Calculated properties

Crystal	Space group	Case	Method	Remark	Result
NbP	No. 109	free-standing 0.78 nm diameter [110] nanowire, 14 atoms per unit cell, composition Nb7P7, T = 300 K, transport along the wire axis	PBEsol on rescaled r²SCAN geometries	not checked against measurements	ballistic conductance (Fermi level shifted by -0.2 eV) 5.15 G₀; ballistic conductance (Fermi level shifted by -0.1 eV) 4.55 G₀; ballistic conductance (Fermi level shifted by +0.1 eV) 3.96 G₀; ballistic conductance (Fermi level shifted by +0.2 eV) 3.07 G₀
Ag	Fm-3m	free-standing 1.31 nm diameter [111] nanowire, 55 atoms per repeat, 300 K, current along the wire	r2SCAN	not checked against measurements; the k-mesh may miscount a channel	ballistic conductance 8.33 G₀; ballistic conductance per cross-sectional area 0.482 ×10¹⁵ S/m²; ratio to the bulk's ballistic conductance per area 0.558; ratio to the bulk's conductivity (at the same constant relaxation time) 0.302
MoSi2	No. 139	free-standing 0.58 nm diameter [110] nanowire, 9 atoms per unit cell, composition Mo3Si6, T = 300 K, transport along the wire axis	RPBE on rescaled r²SCAN geometries	not checked against measurements; partly reconstructed from the ideal cut; gapped, so only thermal carriers conduct and the value is very unsure	ballistic conductance 0.0513 G₀; ballistic conductance per cross-sectional area 0.0147 ×10¹⁵ S/m²; ratio to the bulk's ballistic conductance per area 0.127; ratio to the bulk's conductivity (at the same constant relaxation time) 0.0489
AlPt	No. 198	free-standing 0.46 nm diameter [110] nanowire, 8 atoms per unit cell, composition Al4Pt4, T = 300 K, transport along the wire axis	PBEsol + non-self-consistent spin-orbit coupling on rescaled r²SCAN geometries	not checked against measurements; partly reconstructed from the ideal cut	ballistic conductance (Fermi level shifted by -0.2 eV) 2.69 G₀; ballistic conductance (Fermi level shifted by -0.1 eV) 1.15 G₀; ballistic conductance (Fermi level shifted by +0.1 eV) 0.742 G₀; ballistic conductance (Fermi level shifted by +0.2 eV) 1.18 G₀